Simulation summary

compound & space group & system & functional & remark & surface energy per unit area [J/m²] \\
\hline
orthorhombic In$_4$NiCa & Cmcm & (1 1 0) surface plane, slab thickness = 4.2 Å & HSE & doubtful: it includes the strain energy of another functional's geometry & 0.9 \\
rhombohedral W$_4$C$_3$ & R-3m & (11-20) surface plane, slab thickness = 4.5 Å & PET-OMat-S (machine-learned potential) & - & 2.4 \\
tetragonal Al$_2$Ga$_3$N$_2$P$_3$ & I-4m2 & (1 0 0) surface plane, slab thickness = 3.6 Å & r2SCAN+D3(BJ) & doubtful: the cells may differ in a second way, such as a distortion that only some of them made, so their differences needn't come from the stated change & 0.9 \\
cubic PbTe$_2$ & Pa-3 & (0 0 1) surface plane, slab thickness = 15.3 Å & DFT-LDA & doubtful: it includes the strain energy of another functional's geometry & 0.2 \\
YGaGe & P3m1 & (11-20) surface, 8.2 Å film & SevenNet-l3i5 (machine-learned potential) & - & 0.7 \\
rhombohedral Cd$_5$SSe$_3$Te & R3m & (11-20) surface plane, slab thickness = 8.6 Å & r2SCAN+SOC & doubtful: it includes the strain energy of another functional's geometry & 0.3 \\
hexagonal caesium manganese bromide (CsMnBr$_3$) & P6$_3$/mmc & (10-10) surface plane, slab thickness = 19.6 Å & HSE & not the ground state & 0.1 \\
monoclinic Al$_4$Cu$_2$Ti$_3$ & C2/m & (0 0 1) surface plane, slab thickness = 6.8 Å & HSE & doubtful: it includes the strain energy of another functional's geometry & 1.8 \\
NbRu3Ge2 & P4/mmm & (110) surface, 4.2 Å film & rev-vdW-DF2 & doubtful: it includes the strain energy of another functional's geometry & 1.8 \\
CsSrBr3 & R3c & (11-20) surface, 8.4 Å film & SCAN+rVV10 & doubtful: it includes the strain energy of another functional's geometry & 0.3 \\
tetragonal Al$_4$AuSc$_5$ & P4/mmm & (1 1 0) surface plane, slab thickness = 4.8 Å & HSEsol & doubtful: it includes the strain energy of another functional's geometry & 1.4 \\
rhombohedral palladium monotelluride (PdTe) & R3m & (11-20) surface plane, slab thickness = 22.1 Å & GGA-PBEsol & - & 0.6 \\
antifluorite rubidium(I) oxide & Fm-3m & (1 1 0) surface plane, slab thickness = 14.2 Å & GGA-PBEsol & - & 0.3 \\
tetragonal Al$_2$Cu$_2$Ag & P4/mbm & (1 0 0) surface plane, slab thickness = 7.1 Å & HSE & doubtful: it includes the strain energy of another functional's geometry & 1.0 \\
tetragonal ZnMgSrGe$_2$ & I-4m2 & (1 0 0) surface plane, slab thickness = 6.6 Å & HSE & doubtful: it includes the strain energy of another functional's geometry & 0.9 \\
tetragonal AlPd$_2$Y$_2$ & P4/mbm & (1 0 0) surface plane, slab thickness = 11.1 Å & HSE & doubtful: it includes the strain energy of another functional's geometry & 1.4 \\
tetragonal Rh$_4$Ir$_5$ & I4/mmm & (0 0 1) surface plane, slab thickness = 5.7 Å & GGA-PBEsol & - & 3.1 \\
tetragonal Nb$_2$TaC$_3$ & P4/nmm & (1 0 0) surface plane, slab thickness = 4.7 Å & r2SCAN+SOC & - & 3.4 \\
rhombohedral Ni$_4$MgP$_2$ & R-3m & (11-20) surface plane, slab thickness = 9.4 Å & HSE & doubtful: it includes the strain energy of another functional's geometry & 1.5 \\
tetragonal Pt$_2$HfMgSr & I-4m2 & (1 0 0) surface plane, slab thickness = 6.5 Å & HSE & doubtful: it includes the strain energy of another functional's geometry & 1.1 \\
orthorhombic Sn$_3$Pd$_2$Mg$_8$ & Cmmm & (1 0 0) surface plane, slab thickness = 8.7 Å & r2SCAN+rVV10 & doubtful: it includes the strain energy of another functional's geometry & 0.7 \\
monoclinic MoV$_5$ & C2/m & (1 1 0) surface plane, slab thickness = 11.0 Å & r2SCAN+rVV10 & - & 3.3 \\
tetragonal Al$_3$Ag$_4$ & I4/mmm & (0 0 1) surface plane, slab thickness = 13.9 Å & LDA (VWN) & doubtful: it includes the strain energy of another functional's geometry & 1.4 \\
tetragonal tetratantalum hafnium pentacarbide (HfTa$_4$C$_5$) & I4/m & (0 0 1) surface plane, slab thickness = 6.7 Å & GGA-PBEsol & - & 1.8 \\